DFT results

PBEsol gives the (11-20) surface of alpha-Ti (space group P63/mmc) (7.3 Å film) (remark: doubtful) a density of electronic states g(E) within roughly 0.2 eV on either side of the Fermi level of 1.130 states/eV per atom.
PBE predicts that the WC-type NbN(11-20) surface (8.9 Å film) has a density of electronic states g(E) within roughly 0.2 eV on either side of the Fermi level of 0.553 states/eV per atom.
PBEsol predicts that the NbTiO₄(1 0 0) surface (space group Cmmm) (13.2 Å film) has a density of electronic states g(E) within roughly 0.2 eV on either side of the Fermi level of 0.485 states/eV per atom.
LDA gives the (11-20) surface of SrAgCuSi (space group R3m) (6.3 Å film) a density of electronic states g(E) within roughly 0.2 eV on either side of the Fermi level of 0.473 states/eV per atom.